DFT results

[r2SCAN meta-GGA] underdense amorphous InGaZnO₄ of density 5.24 g/cm³, O atom (bonded to 1 In, 1 Ga and 1 Zn; 4.00 Å from the defect) at interstitial H (charge -1; as a hydroxyl; nearest metals Zn at 2.5 Å, In at 2.7 Å, Zn at 2.7 Å, Ga at 3.0 Å and Zn at 3.2 Å) (remark: not checked against measurements; a learned potential made the glass; metals trap two of the electrons, and in HSE06 such forms are almost never as stable as charge +1; includes a lasting rearrangement of the glass; without the cell's charged background, about 0.2 eV higher per unit of positive charge; with the core hole its sign may differ): initial-state ΔBE(O 1s) vs. the O mean in the defect-free film = -0.66 eV, O 1s binding energy shift in the initial-state approximation, relative to the same atom without the defect = -0.28 eV